{"formula": "BiRbSb(001) surface", "sg": "C2/m", "xc": "r²SCAN", "surface formation energy [J m⁻²]": 0.2}
{"formula": "TaTiSr₂O₆(110) surface", "sg": "Fm-3m", "xc": "r²SCAN", "surface formation energy [J m⁻²]": 1.5}
{"formula": "Au₂Pd₅O₈(112) surface", "sg": "P-1", "xc": "r²SCAN", "surface formation energy [J m⁻²]": 1.0}
{"formula": "vanadium dioxyfluoride(001) surface", "sg": "Pnma", "xc": "r2SCAN+rVV10", "surface formation energy [J m⁻²]": 0.3}